We ran ωB97M-V/C-PCM//B3LYP-D4 on B–O bond cleavage in B(OH)F-OSi(OH)3 (a borosilicate glass cluster model) by H3PO4 in aqueous solution (extra explicit waters: 3, etchant: 1 M, mechanism: associative) (remark: this method missed its lab check) and found that its Gibbs energy barrier at 25 °C (largest rise from the reactants or any minimum reached first) is 50.7 kJ/mol and its log10 of the Eyring rate per bond in s⁻¹ (25 °C, 1 mol/L of etchant) is 3.9.